{"compound": "Ba2CoS3", "space_group": "Pnma", "method": "DFT (r2SCAN)", "magnetization M [Bohr magnetons per atom]": 0.0}
{"compound": "monoclinic Zr4V3CrAs4", "space_group": "Pm", "method": "DFT (PBEsol)", "remark": "the magnetic order is undecided", "magnetization M [Bohr magnetons per atom]": 0.0}
{"compound": "rhombohedral TiP2Se6", "space_group": "R3", "method": "r2SCANh", "magnetization M [Bohr magnetons per atom]": 0.0}
{"compound": "tetragonal ordered Ta0.5Nb0.5Sb", "space_group": "I4/mmm", "method": "r2SCAN+rVV10", "magnetization M [Bohr magnetons per atom]": 0.0}
{"compound": "tetragonal Cu2TaO4", "space_group": "I4_1/amd", "method": "DFT (r2SCAN)", "magnetization M [Bohr magnetons per atom]": 0.1}
{"compound": "trigonal Zn4SiN4", "space_group": "P31m", "method": "DFT (r2SCAN)", "magnetization M [Bohr magnetons per atom]": 0.0}
{"compound": "PbTiO4", "space_group": "P2/c", "method": "r2SCAN+rVV10", "magnetization M [Bohr magnetons per atom]": 0.0}
{"compound": "Zn3GeO4", "space_group": "P212121", "method": "DFT (r2SCAN)", "magnetization M [Bohr magnetons per atom]": 0.0}
{"compound": "KGd4H3Br8", "space_group": "Pmm2", "method": "DFT (r2SCAN)", "remark": "the magnetic order is undecided", "magnetization M [Bohr magnetons per atom]": 0.0}
{"compound": "monoclinic HfV2O5", "space_group": "P2_1/c", "method": "r2SCAN+U", "magnetization M [Bohr magnetons per atom]": 0.0}
{"compound": "ScIrSbTe5", "space_group": "P21/m", "method": "DFT (r2SCAN)", "magnetization M [Bohr magnetons per atom]": 0.0}
{"compound": "tetragonal Bi2Co2O5", "space_group": "I4/mmm", "method": "r2SCAN+U+rVV10", "magnetization M [Bohr magnetons per atom]": 0.0}